Calculations on Ba1 Nb2 O6 Sr1 (P4/mmm, tetragonal) (under an applied pressure of 10 GPa) with r²SCAN yield a lattice constant a of 4.004 Å, a lattice constant c of 8.004 Å, a density of 6.556 g/cm³ and a mean distance to the nearest neighbour of 2.158 Å.